Computed values

r²SCAN predicts that ZnPbSn<sub>2</sub>P<sub>3</sub>Sb in P1, No. 1 ((100) in-plane biaxial strain of -0.5%) has a length of lattice vector a of 6.050 Å, a unit cell dimension b of 6.158 Å, a lattice constant c of 6.852 Å, a D<sub>calc</sub> of 5.497 g/cm³, an average nearest-neighbour interatomic distance of 2.535 Å and a shortest Pb nearest-neighbour distance of 2.842 Å.

r²SCAN gives Ba<sub>2</sub>CrNbSO<sub>5</sub> in I4mm, No. 107 (remark: not the ground state) a length of lattice vector a of 5.755 Å, a lattice constant c of 8.917 Å, a D<sub>calc</sub> of 5.978 g/cm³ and an average nearest-neighbour interatomic distance of 2.198 Å.

r²SCAN predicts that AuCuSi in F-43m has a length of lattice vector a of 5.743 Å, a D<sub>calc</sub> of 10.12 g/cm³ and an average nearest-neighbour interatomic distance of 2.487 Å.

r²SCAN gives NbSi<sub>3</sub>C<sub>4</sub> in R3m, No. 160 a length of lattice vector a of 3.140 Å, a lattice constant c of 31.81 Å, a D<sub>calc</sub> of 4.130 g/cm³ and an average nearest-neighbour interatomic distance of 1.919 Å.

HSE06+D3 predicts that H in Pa-3, No. 205 (external pressure of 3 GPa) (remark: doubtful: two programs disagree under rVV10) has a length of lattice vector a of 3.788 Å and a volumetric change of -35.95 %.

r²SCAN gives MgPt<sub>2</sub>In in I4/mmm, No. 139 ((001) in-plane biaxial strain of -3%) a length of lattice vector a of 4.057 Å, a lattice constant c of 7.765 Å, a D<sub>calc</sub> of 13.75 g/cm³, an average nearest-neighbour interatomic distance of 2.808 Å, a shortest Mg nearest-neighbour distance of 2.808 Å and a distance from Mg to its farthest first-shell neighbor of 2.869 Å.

HSE06 predicts that ordered Mg<sub>0.5</sub>Zn<sub>0.5</sub>SiSb<sub>1.5</sub>P<sub>0.5</sub> in P1, No. 1 (+0.8% strain applied along the [001] axis) has a length of lattice vector a of 5.984 Å, a unit cell dimension b of 6.085 Å, a lattice constant c of 7.171 Å, a D<sub>calc</sub> of 4.262 g/cm³, an average nearest-neighbour interatomic distance of 2.444 Å and a shortest Si nearest-neighbour distance of 2.287 Å.

r²SCAN gives NbWSiC<sub>3</sub> in P3m1, No. 156 a length of lattice vector a of 3.185 Å, a lattice constant c of 8.471 Å, a D<sub>calc</sub> of 7.604 g/cm³, an average nearest-neighbour interatomic distance of 1.978 Å, a shortest Nb nearest-neighbour distance of 2.057 Å and a distance from Nb to its farthest first-shell neighbor of 2.093 Å.

HSE06 predicts that Ga<sub>3</sub>BP<sub>4</sub> in Pmm2, No. 25 has a length of lattice vector a of 3.670 Å, a unit cell dimension b of 7.397 Å, a lattice constant c of 5.274 Å, a D<sub>calc</sub> of 3.988 g/cm³ and an average nearest-neighbour interatomic distance of 2.175 Å.

r²SCAN gives SrGaSi in Pmmm, No. 47 a length of lattice vector a of 4.177 Å, a unit cell dimension b of 4.747 Å, a lattice constant c of 7.229 Å, a D<sub>calc</sub> of 4.296 g/cm³ and an average nearest-neighbour interatomic distance of 2.715 Å.

HSE06 predicts that ordered Cd<sub>0.2</sub>Zn<sub>0.8</sub>Se in R3m, No. 160 has a length of lattice vector a of 4.086 Å, a lattice constant c of 50.35 Å, a D<sub>calc</sub> of 5.261 g/cm³, an average nearest-neighbour interatomic distance of 2.482 Å, a shortest Cd nearest-neighbour distance of 2.598 Å and a distance from Cd to its farthest first-shell neighbor of 2.645 Å.

r²SCAN predicts that YTlSe2 in P63/mmc has a length of lattice vector a of 4.159 Å, a lattice constant c of 15.56 Å, a D<sub>calc</sub> of 6.430 g/cm³ and an average nearest-neighbour interatomic distance of 2.990 Å. Experiment gives YTlSe2 (monoclinic) a density of 6.34 g/cm³ (X-ray).

r²SCAN predicts that PtCu<sub>2</sub>Al in Pmm2, No. 25 has a length of lattice vector a of 2.783 Å, a unit cell dimension b of 3.501 Å, a lattice constant c of 5.357 Å, a D<sub>calc</sub> of 11.11 g/cm³ and an average nearest-neighbour interatomic distance of 2.540 Å.

r²SCAN predicts that TaAl<sub>5</sub> in Cm, No. 8 has a length of lattice vector a of 10.32 Å, a unit cell dimension b of 2.913 Å, a lattice constant c of 6.671 Å, a D<sub>calc</sub> of 5.427 g/cm³, an average nearest-neighbour interatomic distance of 2.774 Å and a conventional unit cell angle β of 105.4 °.

r²SCAN gives CsAuS in Cmcm a length of lattice vector a of 7.041 Å, a unit cell dimension b of 8.511 Å, a lattice constant c of 6.803 Å, a D<sub>calc</sub> of 5.897 g/cm³ and an average nearest-neighbour interatomic distance of 2.733 Å.

r²SCAN gives cubic Laves phase Be<sub>2</sub>Cu a length of lattice vector a of 5.962 Å, a D<sub>calc</sub> of 5.113 g/cm³ and an average nearest-neighbour interatomic distance of 2.229 Å. Experimentally, it has a = 5.952 Å (cubic).

r²SCAN gives Ta<sub>2</sub>NbCN<sub>2</sub> in Cm, No. 8 a length of lattice vector a of 7.715 Å, a unit cell dimension b of 2.976 Å, a lattice constant c of 5.898 Å, a D<sub>calc</sub> of 12.45 g/cm³, an average nearest-neighbour interatomic distance of 2.230 Å and a conventional unit cell angle β of 102.9 °.

HSE06 gives CaSn2S3 in I4/mmm a length of lattice vector a of 4.088 Å, a lattice constant c of 17.42 Å, a D<sub>calc</sub> of 4.262 g/cm³ and an average nearest-neighbour interatomic distance of 2.847 Å.

rVV10 gives TiAs<sub>2</sub>O<sub>6</sub>F<sub>2</sub> in P-3, No. 147 a length of lattice vector a of 5.219 Å, a lattice constant c of 6.661 Å, a D<sub>calc</sub> of 3.505 g/cm³ and an average nearest-neighbour interatomic distance of 1.728 Å.

PBEsol gives RuPt in Pmmn a length of lattice vector a of 2.710 Å, a unit cell dimension b of 3.813 Å, a lattice constant c of 5.482 Å, a D<sub>calc</sub> of 17.37 g/cm³ and an average nearest-neighbour interatomic distance of 2.640 Å.

r2SCAN+D3(BJ) predicts that ordered Sn<sub>0.75</sub>Ge<sub>0.25</sub>S<sub>0.5</sub>Se<sub>1.5</sub> in P3m1, No. 156 has a length of lattice vector a of 3.729 Å, a lattice constant c of 24.53 Å, a D<sub>calc</sub> of 5.435 g/cm³, an average nearest-neighbour interatomic distance of 2.632 Å, a shortest Sn nearest-neighbour distance of 2.595 Å and a distance from Sn to its farthest first-shell neighbor of 2.686 Å.

r²SCAN gives Fe2P-type Pd<sub>2</sub>Ge a length of lattice vector a of 6.682 Å, a lattice constant c of 3.500 Å, a D<sub>calc</sub> of 10.51 g/cm³, an average nearest-neighbour interatomic distance of 2.530 Å and a minimum Pd–neighbor distance d<sub>min</sub> of 2.479 Å. Measurements on Pd2Ge (P-62m) find a = 6.712, c = 3.408 Å (Fe2P type) and a density of 10.69 g/cm³ (Fe2P type, X-ray density).

r²SCAN predicts that zinc-blende GaSb in F-43m has a length of lattice vector a of 6.134 Å, a D<sub>calc</sub> of 5.510 g/cm³, an average nearest-neighbour interatomic distance of 2.656 Å and an average nearest-neighbor distance around Sb (CN = 4) of 2.656 Å. Measurements on GaSb (F-43m) find a = 6.096 Å (zincblende, 298 K) and a density of 5.66 g/cm³ (sphalerite).

r²SCAN gives HfCuSi<sub>2</sub> in P4/nmm, No. 129 ((001) in-plane biaxial strain of +1.2%) a length of lattice vector a of 3.707 Å, a lattice constant c of 8.867 Å, a D<sub>calc</sub> of 8.129 g/cm³, an average nearest-neighbour interatomic distance of 2.540 Å, a shortest Hf nearest-neighbour distance of 2.749 Å and a distance from Hf to its farthest first-shell neighbor of 2.989 Å. As measured, unstrained HfCuSi2 (AsCuSiZr type, P4/nmm) has a = 3.732, c = 8.99 Å (X-ray diffraction).

HSE06 predicts that ordered Zn<sub>0.5</sub>Hg<sub>0.5</sub>S in Pmn2<sub>1</sub>, No. 31 ((001) in-plane biaxial strain of -1.5%) has a length of lattice vector a of 3.951 Å, a unit cell dimension b of 6.908 Å, a lattice constant c of 6.955 Å, a D<sub>calc</sub> of 5.775 g/cm³, an average nearest-neighbour interatomic distance of 2.387 Å and a shortest Zn nearest-neighbour distance of 2.355 Å.

r²SCAN gives ZrNH in F-43m, No. 216 a length of lattice vector a of 5.008 Å, a D<sub>calc</sub> of 5.618 g/cm³ and an average nearest-neighbour interatomic distance of 2.169 Å.

r²SCAN gives TiSi<sub>2</sub>C<sub>3</sub> in P6<sub>3</sub>mc, No. 186 (+1% strain applied along the [0001] axis) a length of lattice vector a of 3.140 Å, a lattice constant c of 15.91 Å, a D<sub>calc</sub> of 3.425 g/cm³, an average nearest-neighbour interatomic distance of 1.918 Å, a shortest C nearest-neighbour distance of 1.895 Å and a distance from C to its farthest first-shell neighbor of 2.104 Å.

r²SCAN gives TaW<sub>2</sub>Ti in Imm2, No. 44 a length of lattice vector a of 3.193 Å, a unit cell dimension b of 4.530 Å, a lattice constant c of 9.115 Å, a D<sub>calc</sub> of 15.03 g/cm³, an average nearest-neighbour interatomic distance of 2.720 Å and an average nearest-neighbor distance around Ta (CN = 14) of 2.964 Å.

r2SCAN+rVV10 gives SnTe in R-3m, No. 166 ((0001) in-plane biaxial strain of +1.5%) a length of lattice vector a of 4.362 Å, a lattice constant c of 24.71 Å, a D<sub>calc</sub> of 6.027 g/cm³, an average nearest-neighbour interatomic distance of 2.952 Å, a shortest Sn nearest-neighbour distance of 2.952 Å and a distance from Sn to its farthest first-shell neighbor of 2.952 Å. In experiments on unstrained SnTe (Fm-3m), the density is 6.48 g/cm³.

r²SCAN predicts that NaLaTe2 in R-3m has a length of lattice vector a of 4.644 Å, a lattice constant c of 22.43 Å, a D<sub>calc</sub> of 4.959 g/cm³, an average nearest-neighbour interatomic distance of 3.254 Å and an average nearest-neighbor distance around La (CN = 6) of 3.239 Å.

r2SCAN+D3(BJ) predicts that NaH2I in P21/m has a length of lattice vector a of 4.431 Å, a unit cell dimension b of 4.460 Å, a D<sub>calc</sub> of 2.698 g/cm³, an average nearest-neighbour interatomic distance of 1.808 Å and a conventional unit cell angle β of 91.66 °.

r²SCAN gives AuSn<sub>2</sub>Sb in R-3m, No. 166 ((0001) in-plane biaxial strain of +3%) a length of lattice vector a of 4.323 Å, a lattice constant c of 19.46 Å, a D<sub>calc</sub> of 8.798 g/cm³, an average nearest-neighbour interatomic distance of 2.928 Å, a shortest Au nearest-neighbour distance of 2.874 Å and a distance from Au to its farthest first-shell neighbor of 2.874 Å.